gallium nitride (GaN), nearest-neighbor Zn_{Ga}–F_{N} pair, charge 0, spin 1/2, about C1 symmetry, nucleus: Ga with 4 N at 1.94 to 1.95 Å, 3.16 Å from the atom with the most spin; r²SCAN on HSE06 geometries (remark: this charge is never the stable one; the isotropic part lacks core polarization; in a test radical the isotropic part was over 25% off the all-electron value); isotropic ⁶⁹Ga hyperfine coupling a 87.0 MHz; axial ⁶⁹Ga hyperfine coupling b (A∥ = a + 2b) 3.33 MHz